Simulation summary

Mo2 N1 (I4₁/amd), free-standing (100) nanofilm (thickness 0.43 nm), 2 atomic layers | r2SCAN (remark: this method missed its lab check on elements' work functions) | work function 4.06 eV
amorphous indium gallium oxide with an atomic In:Ga ratio of 3:1, Ga atom (bonded to 5 O at 1.86 to 1.99 Å), defect-free, quenched sample 4 | LAK on r²SCAN geometries (remark: such values missed their lab check; a learned potential made the glass) | quadrupole coupling C_Q of ⁷¹Ga 16.1 MHz
rock salt AlN with Er on 50% of the cation sites, stress-free, one quasi-random Al24Er24N48 cell | HSE06 on r²SCAN+rVV10 geometries (remark: not checked against measurements; 4f levels left out) | highest filled level relative to the wurtzite phase's (aligned at the anions) 0.65 eV | lowest empty level relative to the wurtzite phase's (aligned at the anions) -0.59 eV
low-density amorphous InGaZnO₄ (5.53 g/cm³), Ga atom (bonded to 4 O; 2.90 Å from the defect) at an O vacancy (charge 0; the missing O was bonded to 2 Ga and 2 Zn; nearest metals Ga at 1.2 Å, Zn at 1.8 Å, Zn at 1.9 Å, Ga at 2.6 Å and Ga at 2.9 Å) | r2SCAN (remark: not checked against measurements; a learned potential made the glass; with the core hole its sign may differ) | initial-state Ga 1s binding-energy shift (relative to its element's mean in the defect-free film) 0.38 eV | initial-state Ga 1s binding-energy shift (relative to the same atom without the defect) 0.07 eV
the aqueous cleavage of the Si-H bond of SiH(SiH3)2-H (a cluster model of silicon) by water, 4 further explicit waters, in pure water, an alternative to the lowest path found, direct path with no adduct | ωB97M-V/SMD//B3LYP-D4 (remark: this method missed its lab check) | Gibbs energy barrier at 25 °C (largest rise from the reactants or any minimum reached first) 129.5 kJ/mol
amorphous multicomponent oxide with In, Ga and Zn cations in a mole ratio of 1:2:1, Ga atom (bonded to 4 O; 2.95 Å from the defect) at an O vacancy holding two H (charge 0; as two H on metals; the missing O was bonded to 1 In, 2 Ga and 1 Zn; nearest metals Zn at 1.9 Å, Ga at 2.0 Å, In at 2.2 Å, Ga at 3.0 Å and Ga at 3.2 Å) | r2SCAN (remark: not checked against measurements; a learned potential made the glass; includes a lasting rearrangement of the glass; with the core hole its sign may differ) | initial-state Ga 1s binding-energy shift (relative to its element's mean in the defect-free film) -0.09 eV | initial-state Ga 1s binding-energy shift (relative to the same atom without the defect) 0.11 eV
β-ZrF₄(100) slab, ligand transfer F* + AlCl3 → Cl* + AlFCl2, which hands Cl to a top Zr atom (originally bonded to 6 F), 1.54 nm² cell | HSE06-D3(BJ)//r²SCAN+rVV10 (remark: not checked against measurements) | adsorption energy before reaction (negative if bound) -1.65 eV | reaction energy (from the separated reactants to the separated products) 0.02 eV | reaction energy (from the separated reactants to the adsorbed products, before desorption) -1.72 eV | desorption energy of the gaseous product 1.74 eV
B₂H₆ on θ = 0.5 ML O (threefold hollows, 2×1) on Mo(110), coverage 0.89 per nm², intact | rev-vdW-DF2 (remark: at best metastable, as a reacted form is lower in r2SCAN+rVV10) | shortest bond from adsorbate H to surface Mo 2.13 Å